Calculated properties

Task: estimate the HSE06 result for the neutral V(O) defect (next to 1 Ge and 2 Pd) in a sheet of Pd2GeO6 (27-atom cell).
Answer: calculated widest gap near the Fermi level 1.696 eV and calculated gap between filled and empty levels 1.696 eV